DFT results

| compound | system | theory | remark | decimal log of the ratio of uptake rates on TiSi2(001) and on Si3N4 at 150 °C | decimal log of the ratio of uptake rates on TiSi2(001) and on Si3N4 at 250 °C | decimal log of the ratio of uptake rates on TiSi2(001) and on Si3N4 at 350 °C |
|---|---|---|---|---|---|---|
| bare C54-TiSi2(001) versus amorphous Si3N4 with 4.3 NH2 and 4.3 NH per nm² | initial uptake of tris(acetylacetonato)ruthenium with no inhibitor, P_prec = 10 Pa | transition-state theory on rev-vdW-DF2//r²SCAN+rVV10 (no better than guessing on published processes) | this method missed its lab check on sticking probabilities; first steps on ideal surfaces, not a film's selectivity; one patch of a glass that a learned potential made; the slab has a lower form; this approach missed its lab check on selectivity; uptake on TiSi2(001) may be too high | 16 | 14.4 | 13.3 |